Simulation summary

According to SOGGA, Te substituting for At (site 1 of 2) in LaFAt2 [R3m] (1 in 14) has a calculated largest gap near E_F of 1.684 eV and a calculated electronic gap between occupied and empty levels of 0.000 eV.